Calculated properties

δ′-LiAl<sub>3</sub> / r²SCAN (remark: not checked against measurements) / ρ₀ × λ, isotropic constant electron mean free path: 8.17 ×10⁻¹⁶ Ω m²
(0001) surface of cobalt with one adatom, reaction Co(tfac)2* → Co(tfac)2(g) (tfac = trifluoroacetylacetonate) at the added Co atom (originally bonded to 3 Co), surface area of 1.31 nm² per cell / rev-vdW-DF2//r²SCAN+rVV10 (remark: not checked against measurements; another spin state is close in energy; crowded by its periodic images) / ΔE<sub>des</sub> of the etch product: 2.98 eV
gaseous vinyltrimethylsilane (SiMe3(vinyl)), C atom (bonded to 3 H and Si; one of 3 alike), gas phase, single molecule / r²SCAN on r²SCAN+rVV10 geometries / atoms-in-molecules (AIM) charge on C in the ground state: -0.72 e / atoms-in-molecules (AIM) charge on C with the core vacancy present and its charge counted: -1.40 e
am-InGaZnO<sub>4</sub>, O atom (bonded to 2 In and 1 Ga at 1.91 to 2.10 Å), defect-free, melt-quenched sample 1 / r²SCAN (remark: such values missed their lab check; a learned potential made the glass) / nuclear quadrupole coupling constant C_Q of ¹⁷O: 4.97 MHz / η (EFG): 0.35
H<sub>2</sub>S adsorption complex on an amorphous SiO<sub>2</sub> surface carrying Si-CH<sub>3</sub> groups (4.1 groups/nm²), intact molecule, surface coverage 0.69 nm^-2 / r²SCAN+rVV10 (remark: one small patch, and a learned potential made the glass) / deformation energy of the surface: 0.01 eV / adsorbate deformation energy: 0.00 eV / E<sub>int</sub> between the deformed adsorbate and surface: -0.37 eV / non-local dispersion part of the adsorption energy: -0.16 eV / change in zero-point vibrational energy on adsorption: 0.04 eV / ω<sub>max</sub> of the adsorbate (harmonic): 2701 cm⁻¹
the gas-phase dissociative ionization e⁻ + Fe(C2H4)(CO)4 → Fe(C2H4)(CO)3⁺ + CO + 2 e⁻ / PBE0-D3(BJ)//ωB97X-D3(BJ) (remark: not checked against measurements; the double hybrid and the other functionals disagree; a ground state's spin is unsure) / thermochemical threshold at 0 K: 8.33 eV
a-Si<sub>3</sub>N<sub>4</sub> surface bearing 4.3 NH<sub>2</sub> groups and 4.3 NH groups per nm², reaction Mo(CO)6 → MoC6O6(NH2)* (in which the surface's Si-N bond parts, with what it took from the surface in brackets) at a full inhibitor layer of CF3COOH (bound by CF3COOH + NH2* → C2O2F3* + NH3; 3.4 per nm²), less one molecule per cell,, A = 1.16 nm² per cell / ωB97M-V//r²SCAN+rVV10 (remark: not checked against measurements; its edge-sharing tetrahedra may be unusually reactive; one patch of a glass that a learned potential made; the slab has a lower form) / transition-state energy referenced to the reactants at infinite separation: 1.61 eV / activation barrier from the adsorbed state: 2.33 eV / ΔE<sub>TS</sub>, inhibited minus uninhibited surface, each at its best site: 0.45 eV / adsorbed-product state energy with respect to the isolated reactants: -0.14 eV
TiC(100) (clean surface), (dimethylamino)trimethylsilane adsorbed, A = 1.21 nm² per cell / transition-state theory on rev-vdW-DF2//r²SCAN+rVV10 (remark: not checked against measurements) / molecular desorption activation energy from the local Arrhenius slope at 250 °C: 0.85 eV / decadic logarithm of the molecular desorption rate constant in s⁻¹ at 150 °C: 9.0 / decadic logarithm of the molecular desorption rate constant in s⁻¹ at 250 °C: 11.0 / decadic logarithm of the molecular desorption rate constant in s⁻¹ at 350 °C: 12.2 / decadic logarithm of the molecular desorption rate constant in s⁻¹ at 450 °C: 13.2
hydroxylated m-ZrO<sub>2</sub>(-111) with 4.5 × 10¹⁴ bridging OH/cm², reaction O-H* + Ru(tmm)(CO)3 → O-Ru(CO)3(tmm·H)* (Ru(tmm)(CO)3 = tricarbonyl(trimethylenemethane)ruthenium) at a full inhibitor layer of trimethoxy(propyl)silane (bound by Si(nPr)(OMe)3 + H* → SiC5H13O2* + CH4O; 2.3 per nm²), A = 1.33 nm² per cell / rev-vdW-DF2//r²SCAN+rVV10 (remark: not checked against measurements; from a constrained structure, not a true saddle) / transition-state energy referenced to the reactants at infinite separation: 3.38 eV / activation barrier from the adsorbed state: 3.77 eV / ΔE<sub>TS</sub>, inhibited minus uninhibited surface, each at its best site: 2.99 eV
hydroxylated α-Al<sub>2</sub>O<sub>3</sub>(0001) (15.3 bridging OH/nm²), band of the O-H stretch of hydrogen-bonded OH bonded to two Al (the 2nd highest in wavenumber of 3 such; one mode per cell) at the reacting site after the step O-H* + SiMe3Cl → O-SiMe3* + HCl, in-plane cell area of 1.4 nm² / PBEsol (remark: not checked against measurements; the product may have lower forms) / out-of-plane IR intensity per cell: 0.0 km/mol
dissociative electron capture by gaseous CH<sub>2</sub> to give CH + H⁻ / CCSD(T)//ωB97X-D3(BJ) (remark: not checked against measurements) / thermochemical threshold at 0 K: 3.56 eV
an isolated pair of neutral Na and Ta atoms, lowest electronic state found, head-on collision, by centre-of-mass energy / scalar-relativistic Hartree-Fock (remark: not checked against measurements) / distance of closest approach at 300 eV: 0.738 Å / distance of closest approach at 1000 eV: 0.525 Å / distance of closest approach at 3000 eV: 0.3603 Å